First-principles data

When TeO2F2 (space group P4/mmm) is calculated with HSE, the calculated least direct gap is 3.73 eV, the calculated band gap with spin-orbit coupling is 2.15 eV and the calculated least direct gap with spin-orbit coupling is 3.73 eV.
When Na3LaNd2S6 (space group C2/m) is calculated with r2SCAN+rVV10 (remark: 4f levels left out), the calculated least direct gap is 2.82 eV.
When W3Se2S4 (space group P-6m2) is calculated with HSE, the calculated least direct gap is 1.39 eV, the calculated band gap with spin-orbit coupling is 1.09 eV and the calculated least direct gap with spin-orbit coupling is 1.09 eV.
When SrIn2PaCl8 (space group Pmmm) is calculated with HSE, the calculated least direct gap is 2.66 eV.